clean (010) face of orthorhombic NiSi (Pnma, shortest axis b), surface Si atom (bonded to 4 Ni and Si, and to C of the adsorbate; 0.2 Å above the adsorbate-free surface's top heavy atom) beside reacted ZnMe2 (split into CH3Zn (on Ni and Si) and CH3 (on Si)), adsorbed at a surface density of 0.89 × 10¹⁴ per cm² / r2SCAN+rVV10 (remark: the thin slab distorts; the surface is metastable, as it has a lower form; other products may be lower) / shortest Si-Ni bond distance 2.31 Å / longest Si–Ni bond length 2.47 Å / interatomic distance between bonded Si atoms 2.48 Å / distance from surface Si to the bonded C atom of the adsorbate 1.89 Å